DFT results

1T-NbS2 [P-3m1], C substituting for S, 12.5% C by rVV10 => density of states within about 0.4 eV of the Fermi energy 0.386 states/eV per atom
trigonal Si2 Ta1 [P3_212], Ta-site Sc (ScTa), 1 out of 9 by PBEsol => density of states within about 0.4 eV of the Fermi energy 0.276 states/eV per atom
tetragonal Mo2 Pt1 Ti1 [P4_2/mmc], neutral missing Mo atom (VMo), 32-atom supercell by HSE06 => density of states within about 0.4 eV of the Fermi energy 0.820 states/eV per atom
orthorhombic Ca1 La13 Zr2 [Amm2], closely spaced impurity pair by HSEsol => density of states within about 0.4 eV of the Fermi energy 1.214 states/eV per atom
monoclinic Bi1 S2 Sc4 [P2_1/m], neutral antisite Bi on the Sc sublattice (BiSc) (4-fold site), 28-atom supercell by r²SCAN+SOC => density of states within about 0.4 eV of the Fermi energy 0.539 states/eV per atom
monoclinic Pt2 S3 [C2/m], S-site B (BS) (site 3 of 3), 1 out of 18 by r²SCAN+D3(BJ) => density of states within about 0.4 eV of the Fermi energy 0.191 states/eV per atom
monoclinic Ag3 Ga8 Y3 [C2/m], Y-site Lu (LuY) (17-fold site), 1 out of 6 by AM05 => density of states within about 0.4 eV of the Fermi energy 0.285 states/eV per atom
rhombohedral ordered Ge0.125Si0.875 [R-3m], Si-site Mg (MgSi) (next to 6 Si), 1 out of 28 by N12-SX => density of states within about 0.4 eV of the Fermi energy 0.400 states/eV per atom
rhombohedral Ga1 O8 Pt3 [R-3m], Ga-site Ge (GeGa), 1 out of 4 by r²SCAN+rVV10 => density of states within about 0.4 eV of the Fermi energy 0.555 states/eV per atom
tetragonal Al2 La1 Y1 [P4/mmm], Al-site Cd (CdAl), 1 out of 16 by HSE06 => density of states within about 0.4 eV of the Fermi energy 0.367 states/eV per atom
D024 TiPt3, Ti-site W (WTi) (site 1 of 2), 1 out of 8 by MS-PBEl => density of states within about 0.4 eV of the Fermi energy 0.554 states/eV per atom
orthorhombic Nb14 Rh1 W1 [Cmmm] by r2SCAN => density of states within about 0.4 eV of the Fermi energy 1.037 states/eV per atom
tetragonal Si1 W2 [I4/mcm], Si-site Sn (SnSi), 1 out of 8 by r2SCAN => density of states within about 0.4 eV of the Fermi energy 0.551 states/eV per atom
tetragonal Ag1 Al2 Co1 [I-4m2], Co-site Ni (NiCo), 1 out of 9 by SOGGA => density of states within about 0.4 eV of the Fermi energy 0.432 states/eV per atom
tetragonal Ca3 La5 [P4/mmm], neutral missing La atom (VLa) (site 1 of 3), 32-atom supercell by PBEsol => density of states within about 0.4 eV of the Fermi energy 1.433 states/eV per atom
monoclinic Ac4 Cl5 Co1 [C2/m], neutral missing Cl atom (VCl) (6-fold site), 30-atom supercell by r²SCAN+rVV10 => density of states within about 0.4 eV of the Fermi energy 0.389 states/eV per atom